Calculated properties

additional Ar atom in a-Ti37Al27C36, in one cell, at the most stable site, with nearby atoms Ti 2.67, C 2.85, Al 2.89, Ti 2.89, Ti 3.12 Å away, without zero-point energy / PBEsol on rescaled r2SCAN geometries (remark: not checked against measurements; the glass itself settled at a site, which makes this unsure; a most stable site has a host atom moved to another place, and a lower one may have been missed; a learned potential made the glass) / lowest solution energy per atom vs. Ar gas: 3.44 eV
Si3N4 on Si(111), N atom (bonded to 3 Si at 1.72 to 1.84 Å; 5.0 Å from the defect's centre; 2.9 Å into the amorphous Si3N4 from the other interface) at an N vacancy (charge +1; 4.2 Å into the amorphous Si3N4 from the interface) in a stack / PBEsol ΔSCF on HSE06 geometries (remark: atoms' shifts narrowly missed their lab check; one small model of the interface; atoms move off their sites) / defect-induced shift in the N 1s binding energy of the same atom: 3.32 eV / initial-state component of the N 1s CLS vs. the same atom in the defect-free cell: 3.37 eV / final-state component of the N 1s CLS vs. the same atom in the defect-free cell: -0.05 eV
Co segregated to the coincidence interface between Ir(111) and N-terminated wurtzite AlN(000-1), substitutional at the most loosely packed Ir site, 0.77 nm² per solute, 4:3 supercell matching, rotation 30°, in-plane strain in AlN of 1% and 1% / r2SCAN meta-GGA (remark: not checked against measurements; an idealized interface, with no sites tried inside the AlN) / solute segregation energy, referenced to a substitutional site in bulk Ir (negative values favour segregation): -0.16 eV
amorphous InGaZnO4 with a surface OH density of 6.9 nm⁻², band of the bend of OH bonded to Ga and In (mixed with the Mo-O stretch of O bonded to Ga and Mo; the 2nd highest in wavenumber of 3 such; one mode per cell) at the reacting site after the step O-H* + MoO2Cl2 → O-MoO2Cl* + HCl, 1.2 nm² per periodic cell / r2SCAN+rVV10 (remark: one small patch, and a learned potential made the glass; the product may have lower forms) / relative contribution of the named vibration to the band: 58 %
volume diffusion of As in fcc Rh / DFT (PBEsol) (remark: the same calculation in r2SCAN missed its lab check) / E(substitutional As) − E(most stable As state there): 0.00 eV / energy of the As_Rh–V_Rh pair relative to the most stable As state there: 1.65 eV
a shorted capacitor of polar (Pca21) HfO2 (001) between W(110) electrodes, 8 cation planes thick, bcc W strained to fit the film, abrupt single-domain model, polarization counted from cubic fluorite, with 1/2 N added for each outermost cation at its top interface, at the top electrode / PBEsol on r2SCAN+rVV10 geometries (remark: the same calculation in r2SCAN+rVV10 missed its lab check; includes any change in the interface's bonding) / n-type SBH difference between polarization states (away from minus toward the electrode): -0.05 eV
the reaction IrH(PF3)4* → IrH(PF3)3* + PF3* on Ir(111) precovered with 5.6 CO per nm², 1.61 nm² cell / rev-vdW-DF2 (remark: this method missed its lab check on clean surfaces' barriers; an adsorbed state may be short-lived; no saddle was found on the path) / top of the proposed energy profile, referenced to the adsorbed reactant: 0.86 eV
diamond-cubic Ge in #227, complex of substitutional S and substitutional Sn (S_Ge–Sn_Ge), lowest-energy configuration for each charge state / HSE06 hybrid DFT (remark: it may have changed its form) / ε(+1/0) − E_VBM at -2% (001) biaxial strain, lowest-energy orientation: 0.268 eV
amorphous phase of In-Ga-Zn-O with 2:1:2 cation stoichiometry, Ga atom (bonded to 4 O; 3.65 Å from the defect) at interstitial H (charge -1; as H on metal; nearest metals Ga at 1.7 Å, In at 1.8 Å, Zn at 3.0 Å, In at 3.0 Å and Zn at 3.1 Å) / HSE06 on r2SCAN geometries (remark: such values missed their lab check; a learned potential made the glass; usually not the lowest form at this charge; includes a lasting rearrangement of the glass) / C_Q(⁷¹Ga): -4.9 MHz
clean (110) surface of tungsten, C atom (bonded to 3 C and Ru, and to W of the surface) of intact adsorbed (2,4-dimethylpentadienyl)(ethylcyclopentadienyl)ruthenium, coverage 0.88 × 10¹⁴ cm⁻² / r2SCAN+rVV10 (remark: partly dissociated, with a bond stretched by over 18%) / shortest C–C bond length: 1.44 Å / longest C–C bond length: 1.52 Å / bond distance R(C–Ru): 2.34 Å / C–W bond length to the surface: 2.56 Å / vertical offset Δz from the highest non-H atom of the pre-adsorption surface: 2.6 Å
GaSb in #216, constant hydrostatic P = 4 GPa, tension ∥ [100], other σij relaxed, σ and ε referenced to the state under P alone / DFT (PBEsol) / true tensile stress at 26.2% strain: 12.6 GPa / true tensile stress at 27.5% strain: 11.8 GPa
amorphous phase of In-Ga-Zn-O with 3:2:1 cation stoichiometry, O atom (of a hydroxyl; neighbours Zn at 2.03 Å (which has 4 O), In at 2.23 Å (5 O), In at 2.24 Å (6 O); H at 0.969 Å; 0.97 Å from the defect) at interstitial H (charge +1; as a hydroxyl; nearest metals Zn at 2.3 Å, In at 2.4 Å, In at 2.6 Å, In at 2.7 Å and In at 3.5 Å), broadening width 1 eV, energies corrected to reproduce the experimental peak in ZnO / r2SCAN with half a core hole (remark: not checked against measurements; a learned potential made the glass) / σ_peak (O K-edge absorption, 1st of 4 peaks): 0.82 Mb / O K-edge XAS intensity at the top of peak 2 of 4 (as a cross section): 0.73 Mb / absolute height of the 3rd of 4 oxygen K-edge absorption peaks: 1.35 Mb / O K-edge XAS peak cross-section (peak 4 of 4): 1.08 Mb
In–N bond scission in In(OH)2(H2O)-NH2, a molecular model of InN, via acidic hydrolysis with H3O⁺ in water, extra explicit H2O: 3, etchant: 1 mol/L, reaction type: hydrolysis / ωB97M-V/C-PCM//B3LYP-D4 (remark: this method missed its lab check; the metal has fewer neighbors than in many solids, so may react far more easily than its film; the metal may hold too few waters; ωB97M-V's barriers on metals are below measured ones) / Gibbs free energy barrier at 25 °C (largest rise from the reactants or any preceding minimum): 64.0 kJ mol⁻¹ / log10 k (Eyring, per bond, k in s⁻¹, 25 °C, 1 M etchant): 1.6
reaction Ti(CH2)(CH3)Cp2* → Ti(CH3)Cp2* + CH2* on N/Ti-terminated TiN(100) / r2SCAN+rVV10//rev-vdW-DF2 (remark: the same calculation in rev-vdW-DF2 missed its lab check; the barrier may be too low, as DFT didn't follow the whole path) / activation barrier relative to the adsorbed reactant: 1.20 eV
Nb6 on S-deficient monolayer MoS2 (freestanding, one S vacancy per 16 top S sites), putative global minimum, unreacted with the surface / rev-vdW-DF2 (remark: the same calculation in r2SCAN+rVV10 missed its lab check; each separated part has a vacancy of its own; rests on an intact structure that is metastable against reacting with the surface) / cluster binding energy per atom vs. separated adatoms on the surface (positive = bound): -0.28 eV / ΔE for detaching one adatom to infinite separation on the surface: 0.32 eV / E_4 + E_2 − EN (adsorbed clusters, N the total number of atoms): 0.57 eV / E_3 + E_3 − EN (adsorbed clusters, N the total number of atoms): 1.53 eV
alpha-Al2O3, complex of a C dopant on an Al site and a vacancy on the Al sublattice (C_Al–V_Al), charge +2, C1 but nearly C3 symmetry, local vibrational mode: the 2nd highest of 3 / HSE06 at r2SCAN's lattice (remark: its lab check passed, but had no case like this; the ground state's spin is unsure) / harmonic frequency: 1505 cm^-1
β-Si3N4(0001) with 6.0 NH2 and 6.0 NH per nm², etch step (*N)2(*NH)SiF + HBr(g) → (*N)2SiBrF···*NH2 (HBr adding across the Si-N back bond (to *NH)), 1.50 nm² cell / RPBE//r2SCAN+rVV10 (remark: not checked against measurements; a proton is already shared or passed in the adsorbed state) / E_ads before reaction (negative = bound): -0.63 eV
clean (10-10)-oriented AlN surface, reaction C3H8(g) → CH(CH3)2* + H* (dissociative adsorption; CH(CH3)2 goes to the Al atom and H to the N atom) at two top atoms that face each other across a trough (bare Al and bare N), A_cell = 1.23 nm² / transition-state theory on r2SCAN+rVV10 (remark: this method missed its lab check on barriers) / base-10 logarithm of the forward reaction rate (s⁻¹ per vacant site) for the gaseous reactant at 1 Torr and 1100 °C: 2.4 / base-10 logarithm of the forward reaction rate (s⁻¹ per vacant site) for the gaseous reactant at 1 Torr and 1350 °C: 2.5 / base-10 logarithm of the forward reaction rate (s⁻¹ per vacant site) for the gaseous reactant at 1 Torr and 1600 °C: 2.6 / common logarithm of the rate coefficient in s⁻¹ for reaction from the adsorbed state at T = 1100 °C: 10.4 / common logarithm of the rate coefficient in s⁻¹ for reaction from the adsorbed state at T = 1350 °C: 10.7 / common logarithm of the rate coefficient in s⁻¹ for reaction from the adsorbed state at T = 1600 °C: 10.9
amorphous Ga2O3, O atom (bonded to 3 Ga; 3.85 Å from the defect) at an O vacancy holding two H (charge +2; as one H on metal and a hydroxyl; the missing O was bonded to 3 Ga; nearest metals Ga at 1.9 Å, Ga at 2.3 Å, Ga at 2.5 Å, Ga at 2.7 Å and Ga at 2.9 Å) / HSE06 on r2SCAN geometries (remark: such values missed their lab check; a learned potential made the glass) / ¹⁷O quadrupolar coupling constant C_Q: 3.90 MHz
layered hexagonal (held flat) AlN with Be on 25% of the cation sites and Sn on 25% of the cation sites, stress-free, one quasi-random Al24Be12Sn12N48 cell / r2SCAN+rVV10 (remark: not checked against measurements) / energy referenced to the wurtzite polymorph: 300.3 meV per formula unit
Re in P63/mmc, in shear on (10-10) along [-12-10], other stresses relaxed / r2SCAN meta-GGA (remark: in r2SCAN the structure is unstable, or nearly so, even before it's strained) / minimum Re–Re distance at maximum stress among atoms that are neighbors in the unstrained crystal: 2.67 Å / maximum Re-Re distance at maximum stress among pairs that are neighbors at zero strain: 2.99 Å
amorphous phase of In-Ga-Zn-O with 1:4:1 cation stoichiometry, O atom (neighbours Ga at 1.81 Å (which has 4 O), Zn at 1.88 Å (4 O), Zn at 2.05 Å (4 O); 2.63 Å from the defect) at an O vacancy (charge +2; the missing O was bonded to 2 In and 1 Ga; nearest metals In at 2.3 Å, Ga at 2.7 Å, In at 2.8 Å, Ga at 3.1 Å and Ga at 3.3 Å), broadening width 1 eV, energies corrected to reproduce the experimental peak in ZnO / r2SCAN with half a core hole (remark: such values missed their lab check; a learned potential made the glass) / onset energy of the oxygen K-edge NEXAFS spectrum at the 0.25 Mb level: 531.70 eV / center of gravity of the O K-edge absorption from 528 to 548 eV: 538.84 eV / O K-edge XANES peak energy (peak 1 of 3): 534.6 eV / O K-edge NEXAFS peak energy (2nd peak out of 3): 537.5 eV / position of the 3rd of 3 oxygen K-edge X-ray absorption peaks: 545.8 eV
wurtzite GaN in #186, complex of a Ca dopant on a Ga site and a P dopant on a N site (Ca_Ga–P_N), charge 0, spin 1/2, about C3v symmetry, nucleus: Ca with 4 N at 2.18 to 2.58 Å and 1 P at 2.61 Å, part of the defect, 2.61 Å from the atom with the most spin / DD-PBE0 on HSE06 geometries / ⁴³Ca quadrupolar coupling constant CQ: -7.31 MHz / net spin within the atom's Voronoi cell: 0.084 electrons
ZrSiO4 in #141, Y dopant on a Zr site (Y_Zr), charge 0, spin 1/2, about C1 symmetry, nucleus: Si with 4 O at 1.60 to 1.66 Å, 1.66 Å from the atom with the most spin / HSE06 hybrid DFT (remark: the defect's images may have set the spin's place) / net spin within the atom's Voronoi cell: -0.008 electrons / net s-electron spin within the atom's projector augmented-wave sphere: -0.003 electrons / atomic p spin population ρp (PAW sphere): -0.007 electrons
the gas-phase protolysis TaHCp2Cl2 + HCl → TaCp2Cl3 + H2 / ωB97X-D3(BJ) / entropy of activation at 298 K and 1 bar (singlet pathway, from separated reactants): -163.5 J/(mol K) / ΔE_ZPE (singlet TS minus separated reactants): 4.6 kJ mol⁻¹
monoclinic ZrO2 in #14, complex of a Ge dopant on a Zr site and a Mg dopant on a Zr site (Ge_Zr–Mg_Zr), lowest-energy configuration for each charge state / r2SCAN meta-GGA (remark: the pair may not be bound; its two charges lie on unlike sites or axes; not checked against measurements) / charge-state transition level (-2/-4) referenced to the VBM: 3.33 eV / pressure coefficient of the (-2/-4) transition level relative to the valence band maximum: 49 meV/GPa / ∂(E_CBM − ε(-2/-4))/∂P: -48 meV/GPa
ordered Ga0.875Al0.125As in #216, Ti interstitial (Ti_i), atomically ordered alloy / DD-RSH-CAM (remark: a lower state may be missing; a further charge may be stable; this method missed its lab check) / highest stable defect charge state: 2 e / lower end of the stable charge-state range: 0.00 e
cubic diamond (C), complex of substitutional S and substitutional S (S_C–S_C), charge -1, spin 1/2, about Cs symmetry, nucleus: S with 6 C at 1.66 to 2.10 Å and 1 S at 2.35 Å, part of the defect and with the most spin / HSE06 hybrid DFT (remark: the isotropic part lacks core polarization) / sulfur-33 hyperfine interaction principal value closest to zero: 222 MHz / ³³S A-tensor eigenvalue with the middle absolute value: 223 MHz / ³³S HFC tensor principal component (largest in magnitude): 307 MHz
oxidation of the Si–Si bond in the silicon cluster model SiHF2-SiH3 by ClO⁻ in aqueous solution, reactants plus 3 explicit H2O, etchant conc. 1 M, multistep oxidative route / LC-ωPBE-D3(BJ)/SMD//B3LYP-D4 (remark: this method missed its lab check; the vibrations don't confirm a saddle) / ΔG‡(TS1) vs. separated reactants (Si–O formation, 25 °C): 33.4 kJ mol⁻¹
Zn2SnO4 (P4122) with Ga on 6.25% of the Zn sites (1.5×10²¹ cm⁻³), periodic array of neutral dopants, site beside 6 O, at the undoped r2SCAN lattice, site symmetry 2, no spin-orbit coupling / LAK on r2SCAN geometries (remark: not checked against measurements; another form is close in energy, and other methods may prefer it) / band velocity at EF normalised to the undoped value after correction for band folding by the dopant array: 1 / Bloch character of the unfolded band at the Fermi energy: 99 % / fraction of the band's weight on gallium at the Fermi surface: 1.9 % / contribution of the replaced host atom to the band at the Fermi surface before doping: 1.1 %
amorphous ternary oxide containing indium and gallium in a mole ratio of 1 to 5, O atom (bonded to 1 In and 2 Ga; 3.28 Å from the defect) at interstitial H (charge -1; as a hydroxyl; nearest metals Ga at 2.6 Å, Ga at 2.6 Å, Ga at 2.7 Å, Ga at 2.8 Å and Ga at 3.0 Å) / HSE06 on r2SCAN geometries (remark: such values missed their lab check; a learned potential made the glass; metals trap two of the electrons, and in HSE06 such forms are almost never as stable as charge +1; includes a lasting rearrangement of the glass) / ¹⁷O quadrupolar coupling constant C_Q: 1.72 MHz
monoclinic HfO2 in #14, complex of a W dopant on a Hf site and a vacancy on the O sublattice (W_Hf–V_O), charge -1, spin 3/2, on the O site with 3 Hf at a mean 2.08 Å, about C1 symmetry, nucleus: O with 1 W at 2.13 Å and 3 Hf at 2.13 to 2.21 Å, 2.13 Å from the atom with the most spin / r2SCAN on HSE06 geometries / ¹⁷O quadrupolar coupling constant CQ: -1.63 MHz / net spin within the atom's Voronoi cell: 0.141 electrons